Task: estimate the r2SCAN meta-GGA result for a self-supporting film (orientation (111), thickness 2.97 nm) of CoSi2 (space group Fm-3m) (29 atomic planes, both surfaces truncated at the Si plane 1.53 Å above the next Si plane, current in the [10-1] direction at 300 K) (remark: not checked against measurements).
Answer: ballistic conductance per unit width 28.0 G₀/nm, ballistic conductance per unit area 0.732 ×10¹⁵ S/m², Sharvin conductance per unit area relative to the bulk value 0.917 and conductivity ratio σ/σ_bulk assuming equal, constant relaxation times 0.763

Q: What does HSE06 (relaxed in HSE06) give for self-trapped holes (a peroxide at charge +2) in amorphous In-Ga-Zn oxide (In:Ga:Zn = 2:1:2) (mean over sites at the top of the valence band, Fermi level at the conduction band minimum, against the perfect film) (remark: a learned potential made the glass; not checked against measurements, and a related check on crystals missed)?
A: The formation energy at charge +2 is 3.06 eV and the formation energy at charge +1 is 1.82 eV.

Q: What does r2SCAN meta-GGA give for an In atom (bonded to 6 O at 2.11 to 2.34 Å) in amorphous multicomponent oxide with In, Ga and Zn cations in a mole ratio of 4:1:1 (pristine structure from quench run 1) (remark: such values missed their lab check, which had only other elements; a learned potential made the glass; the sign means little, as η is near 1)?
A: The ¹¹⁵In C_Q is 189 MHz and the asymmetry η_Q of the quadrupole coupling tensor is 0.99.

Q: What does LAK on r²SCAN geometries give for an O atom (bonded to 1 In, 1 Ga and 1 Zn; 3.79 Å from the defect) at interstitial H (charge +1; as a hydroxyl; nearest metals Ga at 2.3 Å, Ga at 2.7 Å, Zn at 2.7 Å, In at 2.8 Å and Zn at 3.0 Å) in a-InGaZnO4 obtained at a quenching rate of 270 K ps⁻¹ (remark: such values missed their lab check; a learned potential made the glass)?
A: The ¹⁷O C_Q is 3.62 MHz.